Computed values

According to r2SCAN+rVV10, a (100) slab of Sn2Se3 (tin sesquiselenide) (space group Pnma, #62) (terminated by Sn (out of SnSe), with Se (out of SnSe), Se, Sn (out of SnSe), Se (out of SnSe) and SnSe beneath) has a tensile surface stress averaged over directions of 0.5 N/m.

According to r2SCAN meta-GGA, a (010) slab of Zr6CuO (space group P-1, #2) (terminated by half a plane of O, with Zr beneath) has a tensile surface stress averaged over directions of 2.0 N/m.

At the r2SCAN meta-GGA level, the (121) surface of FePt4 (space group I4/m) (ending in FePt4 over FePt4) shows a tensile surface stress averaged over directions of 4.2 N/m.

At the r2SCAN meta-GGA level, a (100) slab of Mg (magnesium) (space group Im-3m, #229) (Mg-terminated, with Mg beneath) shows a tensile surface stress averaged over directions of 1.1 N/m.

According to r2SCAN meta-GGA, a (100) slab of MgCu2 (space group Fd-3m, #227) (terminated by half a plane of Mg, with 2 Cu beneath) has a tensile surface stress averaged over directions of 0.6 N/m.

According to r2SCAN meta-GGA, the (11-3) surface of La2ZnIrO6 (space group P21/c) (ending in O over 3 O) has a tensile surface stress averaged over directions of 1.9 N/m.

At the r2SCAN+rVV10 level, a (111) slab of Y4AsTe2Se (space group P2/m, #10) (terminated by 2 Y, with AsTe2Se beneath) shows a tensile surface stress averaged over directions of 1.6 N/m.

According to r2SCAN meta-GGA, a (110) slab of CsCl-type ruthenium monosilicide (RuSi-terminated, with RuSi beneath) has a tensile surface stress averaged over directions of 5.2 N/m.

At the r2SCAN meta-GGA level, the (20-1) surface of Y6C2PSe3 (space group C2/m) (ending in half a plane of Se over 2 Y) shows a tensile surface stress averaged over directions of 0.4 N/m.

At the r2SCAN+rVV10 level, a (001) slab of ordered Sc2Te2.5Se0.5 (space group C2/m, #12) (terminated by half a plane of Te, with Te and Sc beneath) shows a tensile surface stress averaged over directions of -0.1 N/m.

According to r2SCAN meta-GGA, a (210) slab of ZrRh (space group Pnma, #62) (Rh-terminated, with Zr beneath) has a tensile surface stress averaged over directions of 2.1 N/m.

According to r2SCAN meta-GGA, the (10-10) surface of HfNiAl (space group P-62m) (ending in Hf over Ni) has a tensile surface stress averaged over directions of 2.2 N/m.

At the r2SCAN meta-GGA level, a (010) slab of YMg5Rh (space group Cmcm, #63) (terminated by half a plane of Mg, with 2 Mg and Y beneath) shows a tensile surface stress averaged over directions of 0.9 N/m.

According to r2SCAN meta-GGA, a (10-10) slab of Ba3HfSn2O9 (space group P-3m1, #164) (terminated by half a plane of O, with BaSnO, 2 O and BaHfO beneath) has a tensile surface stress averaged over directions of 0.1 N/m.

According to r2SCAN+rVV10, a (001) slab of ordered In0.5Al0.5Sb (space group I-42d, #122) (terminated by half a plane of Sb, with InAl beneath) has a tensile surface stress averaged over directions of 0.7 N/m.

According to r2SCAN+U, a (10-1) slab of Sr2FeUO6 (space group P2_1/c, #14) (O-terminated, with O beneath) has a tensile surface stress averaged over directions of 0.2 N/m.

At the r2SCAN meta-GGA level, the (001) surface of Y3Ru (space group Pnma) (ending in 2 Y over Y) shows a tensile surface stress averaged over directions of 1.3 N/m.

At the r2SCAN meta-GGA level, a (0001) slab of La2RhAl3 (space group P6_3/mmc, #194) (terminated by half a plane of Rh, with La beneath) shows a tensile surface stress averaged over directions of 2.7 N/m.

At the r2SCAN+rVV10 level, a (10-10) slab of BaAuSb (space group P6_3/mmc, #194) (terminated by half a plane of Ba, with AuSb beneath) shows a tensile surface stress averaged over directions of -0.5 N/m.

At the r2SCAN meta-GGA level, a (100) slab of LaPdCd2 (space group Cmcm, #63) (LaPdCd2-terminated, with LaPdCd2 beneath) shows a tensile surface stress averaged over directions of 0.8 N/m.

At the r2SCAN meta-GGA level, a (001) slab of LaNiRuB2 (space group I-4m2, #119) (terminated by half a plane of La, with B beneath) shows a tensile surface stress averaged over directions of 1.4 N/m.

According to r2SCAN meta-GGA, a (100) slab of oP10-chromium tetraboride (terminated by half a plane of Cr, with B beneath) has a tensile surface stress averaged over directions of 1.2 N/m.

According to r2SCAN meta-GGA, the (20-1) surface of Y2Co (space group C2/m) (ending in Y over Y and Co) has a tensile surface stress averaged over directions of 0.6 N/m.

According to r2SCAN meta-GGA, a (001) slab of Ruddlesden-Popper K3Cu2F7 (F-terminated, with K beneath) has a tensile surface stress averaged over directions of 0.3 N/m.